DFT results

When gaseous CCl2Br2 (name: dibromodichloromethane) is calculated with PBE0-D3(BJ)//ωB97X-D3(BJ), the vertical ionization energy is 10.24 eV. We ran r2SCAN-D4//ωB97X-D3(BJ) on gaseous MgCl(OMe) (name: chloro(methoxo)magnesium) (remark: not checked against measurements) and found that its vertical ionization energy is 9.50 eV, its adiabatic ionization energy is 9.23 eV, its vertical electron affinity is 0.30 eV, its adiabatic electron affinity is 0.82 eV and its anion vertical detachment energy is 1.67 eV. We ran CCSD(T)//ωB97X-D3(BJ) on gaseous TaHCl (name: chlorohydridotantalum) (remark: not checked against measurements; a ground state's spin is unsure) and found that its vertical ionization energy is 7.74 eV, its adiabatic ionization energy is 7.48 eV, its vertical electron affinity is 1.30 eV, its adiabatic electron affinity is 1.46 eV and its anion vertical detachment energy is 1.59 eV. We ran r2SCAN-D4//ωB97X-D3(BJ) on gaseous SnF2(NH2) (name: amidodifluorotin) (remark: not checked against measurements) and found that its vertical ionization energy is 9.54 eV, its vertical electron affinity is 2.38 eV, its adiabatic electron affinity is 3.03 eV and its anion vertical detachment energy is 3.52 eV. When gaseous CFCl2Br (name: bromodichlorofluoromethane) is calculated with CCSD(T)//ωB97X-D3(BJ), the vertical ionization energy is 11.15 eV. When gaseous GaF3(OMe2) (name: (dimethyl ether)trifluorogallium) is calculated with ωB97M-V//ωB97X-D3(BJ) (remark: not checked against measurements), the vertical ionization energy is 12.25 eV, the adiabatic ionization energy (the cation is in loosely held pieces) is 10.68 eV, the adiabatic electron affinity (the anion is in loosely held pieces) is 0.86 eV and the anion vertical detachment energy (the anion is in loosely held pieces) is 3.51 eV. When gaseous RuCp(allyl) (name: (allyl)(cyclopentadienyl)ruthenium) is calculated with B2GP-PLYP-D3(BJ)//ωB97X-D3(BJ) (remark: not checked against measurements), the vertical ionization energy is 7.07 eV, the adiabatic ionization energy is 6.70 eV, the vertical electron affinity is 0.39 eV, the adiabatic electron affinity is 0.68 eV and the anion vertical detachment energy is 1.09 eV. When gaseous TeF5 (name: tellurium pentafluoride) is calculated with PBE0-D3(BJ)//ωB97X-D3(BJ) (remark: not checked against measurements), the vertical ionization energy is 11.97 eV, the adiabatic ionization energy is 10.78 eV, the vertical electron affinity is 4.12 eV and the anion vertical detachment energy is 5.78 eV. We ran PBE0-D3(BJ)//ωB97X-D3(BJ) on gaseous SnMe(NMe2) (name: (dimethylamido)(methyl)tin) (remark: not checked against measurements) and found that its vertical ionization energy is 7.90 eV, its adiabatic ionization energy is 7.36 eV, its vertical electron affinity is 0.27 eV, its adiabatic electron affinity is 0.48 eV and its anion vertical detachment energy is 0.71 eV. When gaseous TiClBr (name: bromochlorotitanium) is calculated with PBE0-D3(BJ)//ωB97X-D3(BJ), the vertical ionization energy is 8.34 eV. When gaseous TaF3(OH) (name: trifluoro(hydroxo)tantalum) is calculated with B2GP-PLYP-D3(BJ)//ωB97X-D3(BJ) (remark: not checked against measurements), the vertical ionization energy is 8.39 eV, the adiabatic ionization energy is 6.93 eV, the vertical electron affinity is 0.80 eV, the adiabatic electron affinity is 1.52 eV and the anion vertical detachment energy is 2.17 eV. We ran ωB97M-V//ωB97X-D3(BJ) on gaseous InMe2(NH3) (name: amminedimethylindium) (remark: not checked against measurements) and found that its vertical ionization energy is 6.02 eV, its adiabatic ionization energy is 5.03 eV, its vertical electron affinity is 0.30 eV, its adiabatic electron affinity (the anion is in loosely held pieces) is 0.91 eV and its anion vertical detachment energy (the anion is in loosely held pieces) is 1.68 eV. We ran PBE0-D3(BJ)//ωB97X-D3(BJ) on gaseous BiMe3 (name: trimethylbismuth) (remark: not checked against measurements) and found that its vertical ionization energy is 8.30 eV. When gaseous GaBr3 (name: gallium tribromide) is calculated with r2SCAN-D4//ωB97X-D3(BJ) (remark: this method's mean absolute error is over its lab check's limit), the vertical ionization energy is 10.20 eV. When gaseous FeO (name: iron monoxide) is calculated with ωB97M-V//ωB97X-D3(BJ) (remark: the double hybrid and the other functionals disagree), the vertical ionization energy is 8.67 eV and the adiabatic ionization energy is 8.66 eV. We ran r2SCAN-D4//ωB97X-D3(BJ) on gaseous MgCl(OH) (name: chloro(hydroxo)magnesium) (remark: not checked against measurements) and found that its vertical ionization energy is 10.36 eV, its adiabatic ionization energy is 10.33 eV, its vertical electron affinity is 0.28 eV, its adiabatic electron affinity is 0.79 eV and its anion vertical detachment energy is 1.42 eV.